Simulation summary

PBE-D3 gives the SiF2BrI system a crystal lattice energy of 48.2 kJ/mol, a molar volume of 82.9 cm³/mol and a density (calc.) of 3.29 g/cc.